Simulation summary

RPBE predicts that diffusion of the Ti self-interstitial along the (011) twin boundary in C54 TiSi2 (a, b, c in order of increasing length) (remark: not checked against measurements) has a defect segregation energy with respect to bulk TiSi$_2$ (negative = bound) of -1.38 eV.

PBEsol gives diffusion of the pair of substitutional S and a vacancy on Si sites along the coincidence interface of C54 TiSi2(001) with N-terminated wurtzite AlN(000-1) (matched at 4:9 surface cells, rotated by 0.1°, AlN strained by 2.5% and 1.9%, with a the shortest axis and c the longest) (remark: the same calculation in r2SCAN missed its lab check; an idealized interface) a defect segregation energy with respect to bulk TiSi$_2$ (negative = bound) of -2.07 eV.